First-principles data

- GaInS$_2$(11$\bar{2}$0) surface (R3m): DFT-r2SCAN E$_{surf}$ 0.68 J/m^2